DFT results

Pd2AsO4 (P-1) by r2SCAN meta-GGA -> elastic modulus c11 116 GPa, elastic modulus c12 35.3 GPa, elastic modulus c13 32.0 GPa, elastic modulus c22 150 GPa, elastic modulus c23 31.9 GPa, elastic modulus c33 118 GPa